First-principles data

Q: What does r²SCAN+rVV10//rev-vdW-DF2 give for (CH3)2NNH2* → CH3N(CH2)NH2* + H* on EtCp-precovered Mo(110) (2.3 EtCp/nm²) (cell cross-section 1.75 nm^2) (remark: the same calculation in rev-vdW-DF2 missed its lab check on clean surfaces' barriers; any barrier to entering the layer is left out)?
A: The transition-state energy referenced to the vapor-phase reactant is -0.36 eV.

Task: estimate the RPBE//rev-vdW-DF2 result for the conversion of adsorbed Ru(acac)3 into adsorbed Ru(CH3C(O)CHC(CH2)O)(acac)2 plus adsorbed H on Ru(10-15) covered beforehand with 10.6 B per nm² (1.69 nm² cell, acac: acetylacetonate) (remark: the surface itself rearranges; the search may have missed a lower arrangement of the layer).
Answer: transition-state energy referenced to the vapor-phase reactant 0.28 eV

Q: What does r²SCAN+rVV10//rev-vdW-DF2 give for RhCl(PF3)2* → RhCl(PF3)* + PF3* on Rh(111) precovered with 23.5 B atoms/nm² (cell cross-section 1.57 nm^2) (remark: the same calculation in rev-vdW-DF2 missed its lab check on clean surfaces' barriers; the layer has a lower arrangement that the search missed; the barrier may be far too high, as the path may not begin at the reactant's lowest pose; the surface itself rearranges; the search may have missed a lower arrangement of the layer; the slab's lower magnetic state isn't used)?
A: The transition-state energy referenced to the vapor-phase reactant is -3.08 eV.

Task: estimate the r²SCAN+rVV10//rev-vdW-DF2 result for SiHCl3* → SiHCl2* + Cl* on Co/Si-terminated CoSi(100) with 8.5 Cl per nm² already adsorbed (cell cross-section 1.17 nm^2) (remark: the same calculation in rev-vdW-DF2 missed its lab check on clean surfaces' barriers; the saddle has no imaginary mode on a rigid slab; the layer rearranges into a higher form than its reference, and a lower one may exist; any barrier to entering the layer is left out; the slab's lower magnetic state isn't used).
Answer: transition-state energy referenced to the vapor-phase reactant 2.28 eV

Task: estimate the optB88-vdW//rev-vdW-DF2 result for the reaction HCOOH* → HCO* + OH* on Ir(111) precovered with 1.9 (MeCp) per nm² (cell cross-section 1.61 nm^2) (remark: the same calculation in rev-vdW-DF2 missed its lab check on clean surfaces' barriers; any barrier to entering the layer is left out).
Answer: transition-state energy referenced to the vapor-phase reactant -0.37 eV

Task: estimate the RPBE//rev-vdW-DF2 result for the reaction Ni(iPr-dad)2* → Ni(iPr-dad)* + iPr-dad* on Ni/Si-terminated NiSi(111) precovered with 3.9 CH3 per nm² (1.54 nm² cell, iPr-dad: 1,4-diisopropyl-1,4-diazabutadiene) (remark: DFT didn't follow the whole path).
Answer: transition-state energy referenced to the vapor-phase reactant 3.49 eV

Q: What does optB88-vdW//rev-vdW-DF2 give for the dissociation of adsorbed HI into adsorbed H and I on the Si-terminated NbSi2(10-12) surface precovered with 7.8 F per nm² (cell cross-section 1.53 nm^2) (remark: the same calculation in rev-vdW-DF2 missed its lab check on clean surfaces' barriers; the layer has a lower arrangement that the search missed; the barrier may be too high, as the path starts above the reactants' lowest state; the surface itself rearranges; counts from the reactant's rearranged layer; the top may be too high, as its layer is in a higher form than the reactant's; any barrier to entering the layer is left out)?
A: The transition-state energy referenced to the vapor-phase reactant is 0.27 eV.

Task: estimate the RPBE//rev-vdW-DF2 result for the surface reaction Si3H8_ad → SiH3SiHSiH3_ad + H_ad on Si-terminated MoSi2(112) (tetragonal phase) in the presence of 6.5 coadsorbed Br per nm² (cell cross-section 1.24 nm^2) (remark: the layer has a lower arrangement that the search missed; the surface itself rearranges; the layer rearranges into a higher form than its reference, and a lower one may exist).
Answer: transition-state energy referenced to the vapor-phase reactant 2.57 eV and TS energy shift, covered minus clean surface, gas-referenced 1.87 eV

Task: estimate the optB88-vdW//rev-vdW-DF2 result for the reaction SiCl4* → SiCl3* + Cl* on Ni-terminated δ-Ni2Si(100) (axes b < a < c) precovered with 3.8 SiCl per nm² (cell cross-section 1.05 nm^2) (remark: the same calculation in rev-vdW-DF2 missed its lab check on clean surfaces' barriers; any barrier to entering the layer is left out; the saddle is mainly another motion than the bond's breaking).
Answer: transition-state energy referenced to the vapor-phase reactant -0.54 eV

Task: estimate the RPBE//rev-vdW-DF2 result for the reaction SiH4* → SiH3* + H* on Si-terminated C54-TiSi2(111) precovered with 15.4 F per nm² (1.36 nm² cell) (remark: the layer has a lower arrangement that the search missed; the surface itself rearranges; counts from the reactant's rearranged layer; may include a further rebuilding of the surface; the barrier may be too low, as DFT didn't follow the whole path).
Answer: transition-state energy referenced to the vapor-phase reactant 2.01 eV